Calculated properties

compound	symmetry	method	remark	result
La2Sr	P-3m1, No. 164	vdW-DF-C09	-	elastic stiffness constant C13 7.46 GPa; elastic stiffness constant C33 49.85 GPa; elastic stiffness constant C44 7.29 GPa; ν (Hill average) 0.304; longitudinal wave velocity of the polycrystalline aggregate 2.669 km/s; polycrystalline transverse sound velocity 1.416 km/s
CaSrGe	P4/nmm, No. 129	DFT (PBEsol)	-	elastic stiffness constant C13 25.18 GPa; elastic stiffness constant C33 61.75 GPa; elastic stiffness constant C44 16.45 GPa; ν (Hill average) 0.253; longitudinal wave velocity of the polycrystalline aggregate 4.050 km/s; polycrystalline transverse sound velocity 2.328 km/s
NiZrHf2	P4/mmm, No. 123	DFT (PBEsol)	-	elastic stiffness constant C13 100.0 GPa; elastic stiffness constant C33 163.7 GPa; elastic stiffness constant C44 67.30 GPa; ν (Hill average) 0.312; longitudinal wave velocity of the polycrystalline aggregate 4.199 km/s; polycrystalline transverse sound velocity 2.196 km/s
Tl2SrBaI6	R3, No. 146	DFT (PBEsol)	-	elastic stiffness constant C13 13.14 GPa; elastic stiffness constant C33 14.88 GPa; elastic stiffness constant C44 4.19 GPa; ν (Hill average) 0.409
ZnNbSc2	P4/mmm, No. 123	DFT (PBEsol)	-	elastic stiffness constant C13 79.51 GPa; elastic stiffness constant C33 128.8 GPa; elastic stiffness constant C44 64.55 GPa; ν (Hill average) 0.295; longitudinal wave velocity of the polycrystalline aggregate 5.252 km/s; polycrystalline transverse sound velocity 2.832 km/s
Zn3BeS2Se2	R3m, No. 160	DFT (PBEsol)	-	elastic stiffness constant C13 42.98 GPa; elastic stiffness constant C33 146.0 GPa; elastic stiffness constant C44 30.89 GPa; ν (Hill average) 0.294; longitudinal wave velocity of the polycrystalline aggregate 5.170 km/s; polycrystalline transverse sound velocity 2.790 km/s
Zn3Cd5S3Se5	P3m1, No. 156	DFT (PBEsol)	-	elastic stiffness constant C13 41.22 GPa; elastic stiffness constant C33 109.7 GPa; elastic stiffness constant C44 15.86 GPa; ν (Hill average) 0.354
Ni6RhW	I4/mmm, No. 139	DFT (PBEsol)	-	elastic stiffness constant C13 210.1 GPa; elastic stiffness constant C33 301.8 GPa; elastic stiffness constant C44 162.9 GPa; largest single-site spin moment (m_max) 0.298 Bohr magnetons; ν (Hill average) 0.310; longitudinal wave velocity of the polycrystalline aggregate 5.844 km/s
HfBa2Se4	I4/mmm, No. 139	DFT (PBEsol)	-	elastic stiffness constant C13 27.19 GPa; elastic stiffness constant C33 102.4 GPa; elastic stiffness constant C44 17.56 GPa; ν (Hill average) 0.293; longitudinal wave velocity of the polycrystalline aggregate 3.800 km/s; polycrystalline transverse sound velocity 2.058 km/s
MoPtNi2	I4/mmm	DFT (PBEsol)	-	elastic stiffness constant C13 220.3 GPa; elastic stiffness constant C33 330.6 GPa; elastic stiffness constant C44 155.9 GPa; ν (Hill average) 0.327; longitudinal wave velocity of the polycrystalline aggregate 5.551 km/s; polycrystalline transverse sound velocity 2.812 km/s
Al5B2N7	R3m, No. 160	DFT (PBEsol)	-	elastic stiffness constant C13 89.68 GPa; elastic stiffness constant C33 566.0 GPa; elastic stiffness constant C44 103.9 GPa; ν (Hill average) 0.294; theoretical Vickers hardness (Hv, empirical model) 16.27 GPa
Fe5Al4Si	P4/mmm	DFT (PBEsol)	-	elastic stiffness constant C13 144.7 GPa; elastic stiffness constant C33 305.8 GPa; elastic stiffness constant C44 154.4 GPa; largest single-site spin moment (m_max) 0.765 Bohr magnetons; ν (Hill average) 0.253; longitudinal wave velocity of the polycrystalline aggregate 7.667 km/s
PtNbGe	P-6m2, No. 187	DFT (PBEsol)	-	elastic stiffness constant C13 145.9 GPa; elastic stiffness constant C33 264.5 GPa; elastic stiffness constant C44 84.46 GPa; ν (Hill average) 0.355; longitudinal wave velocity of the polycrystalline aggregate 4.891 km/s; polycrystalline transverse sound velocity 2.322 km/s
SnCdPb3Te5	Cm, No. 8	DFT (PBEsol)	doubtful: it relaxed to a cell whose proportions differ from the given one's by over 8%	elastic stiffness constant C13 37.47 GPa; elastic stiffness constant C33 66.21 GPa; elastic stiffness constant C44 26.14 GPa; ν (Hill average) 0.311; longitudinal wave velocity of the polycrystalline aggregate 3.088 km/s; polycrystalline transverse sound velocity 1.617 km/s
AlRu2Mo	P4/mmm, No. 123	DFT (PBEsol)	-	elastic stiffness constant C13 216.2 GPa; elastic stiffness constant C33 362.0 GPa; elastic stiffness constant C44 167.4 GPa; ν (Hill average) 0.288; longitudinal wave velocity of the polycrystalline aggregate 6.666 km/s; polycrystalline transverse sound velocity 3.640 km/s
Co2Rh3Ru3	R-3m, No. 166	DFT (PBEsol)	-	elastic stiffness constant C13 138.6 GPa; elastic stiffness constant C33 553.1 GPa; elastic stiffness constant C44 142.0 GPa; largest single-site spin moment (m_max) 1.531 Bohr magnetons; ν (Hill average) 0.258; longitudinal wave velocity of the polycrystalline aggregate 6.532 km/s
SnMg2SiN4	I-42m, No. 121	DFT (PBEsol)	-	elastic stiffness constant C13 114.8 GPa; elastic stiffness constant C33 234.0 GPa; elastic stiffness constant C44 107.8 GPa; ν (Hill average) 0.286
SnB2O3F2	P31m, No. 157	r2SCAN+rVV10	-	elastic stiffness constant C13 23.08 GPa; elastic stiffness constant C33 72.17 GPa; elastic stiffness constant C44 38.40 GPa; ν (Hill average) 0.192
Ni4Ir	I4/m, No. 87	DFT (PBEsol)	-	elastic stiffness constant C13 206.2 GPa; elastic stiffness constant C33 334.4 GPa; elastic stiffness constant C44 155.4 GPa; largest single-site spin moment (m_max) 0.277 Bohr magnetons; ν (Hill average) 0.307; longitudinal wave velocity of the polycrystalline aggregate 5.619 km/s
Ti2CeO6	P-31m, No. 162	DFT (PBEsol)	-	elastic stiffness constant C13 127.0 GPa; elastic stiffness constant C33 212.3 GPa; elastic stiffness constant C44 51.96 GPa; ν (Hill average) 0.350; longitudinal wave velocity of the polycrystalline aggregate 7.080 km/s; polycrystalline transverse sound velocity 3.397 km/s
CrNa3O4	I-42m, No. 121	DFT (PBEsol)	-	elastic stiffness constant C13 43.57 GPa; elastic stiffness constant C33 56.56 GPa; elastic stiffness constant C44 26.33 GPa; largest single-site spin moment (m_max) 0.781 Bohr magnetons; ν (Hill average) 0.340; longitudinal wave velocity of the polycrystalline aggregate 5.297 km/s
ordered ZrIn0.5Al0.5	I-4m2, No. 119	DFT (PBEsol)	-	elastic stiffness constant C13 49.35 GPa; elastic stiffness constant C33 182.5 GPa; elastic stiffness constant C44 42.22 GPa; ν (Hill average) 0.327
Co4LaCaAs4	P4/mmm, No. 123	DFT (PBEsol)	-	elastic stiffness constant C13 91.77 GPa; elastic stiffness constant C33 105.9 GPa; elastic stiffness constant C44 69.84 GPa; largest single-site spin moment (m_max) 0.665 Bohr magnetons; ν (Hill average) 0.295; longitudinal wave velocity of the polycrystalline aggregate 4.860 km/s
NbPo2H	R3m, No. 160	rev-vdW-DF2	-	elastic stiffness constant C13 12.96 GPa; elastic stiffness constant C33 44.26 GPa; elastic stiffness constant C44 11.06 GPa; ν (Hill average) 0.267
MnFe2PdNi2	P4/mmm	DFT (PBEsol)	-	elastic stiffness constant C13 163.9 GPa; elastic stiffness constant C33 275.4 GPa; elastic stiffness constant C44 120.8 GPa; largest single-site spin moment (m_max) 3.226 Bohr magnetons; ν (Hill average) 0.299; longitudinal wave velocity of the polycrystalline aggregate 5.715 km/s
LaNiCu2	R3m	DFT (PBEsol)	-	elastic stiffness constant C13 55.16 GPa; elastic stiffness constant C33 138.9 GPa; elastic stiffness constant C44 18.79 GPa; ν (Hill average) 0.347; longitudinal wave velocity of the polycrystalline aggregate 4.144 km/s; polycrystalline transverse sound velocity 2.007 km/s
CaMg2PBi	P3m1, No. 156	DFT (PBEsol)	-	elastic stiffness constant C13 26.12 GPa; elastic stiffness constant C33 76.65 GPa; elastic stiffness constant C44 35.90 GPa; ν (Hill average) 0.235; longitudinal wave velocity of the polycrystalline aggregate 4.471 km/s; polycrystalline transverse sound velocity 2.630 km/s
Al3NiCo2	P3m1, No. 156	DFT (PBEsol)	-	elastic stiffness constant C13 86.44 GPa; elastic stiffness constant C33 305.5 GPa; elastic stiffness constant C44 55.11 GPa; largest single-site spin moment (m_max) 1.290 Bohr magnetons; ν (Hill average) 0.309; longitudinal wave velocity of the polycrystalline aggregate 6.344 km/s
Zn2Hg2Cd3S7	R3m, No. 160	DFT (PBEsol)	-	elastic stiffness constant C13 46.80 GPa; elastic stiffness constant C33 113.2 GPa; elastic stiffness constant C44 17.00 GPa; ν (Hill average) 0.362
TiCdNa2O4	I-4, No. 82	DFT (PBEsol)	-	elastic stiffness constant C13 58.67 GPa; elastic stiffness constant C33 72.69 GPa; elastic stiffness constant C44 33.46 GPa; ν (Hill average) 0.353; longitudinal wave velocity of the polycrystalline aggregate 4.978 km/s; polycrystalline transverse sound velocity 2.375 km/s
CdCu2SiS4	I-42m, No. 121	DFT-LDA	-	elastic stiffness constant C13 75.75 GPa; elastic stiffness constant C33 113.0 GPa; elastic stiffness constant C44 43.11 GPa; ν (Hill average) 0.340; longitudinal wave velocity of the polycrystalline aggregate 5.483 km/s; polycrystalline transverse sound velocity 2.699 km/s
FeCoNi3	R3m	DFT (PBEsol)	-	elastic stiffness constant C13 115.3 GPa; elastic stiffness constant C33 439.6 GPa; elastic stiffness constant C44 91.18 GPa; largest single-site spin moment (m_max) 2.456 Bohr magnetons; ν (Hill average) 0.292; longitudinal wave velocity of the polycrystalline aggregate 6.299 km/s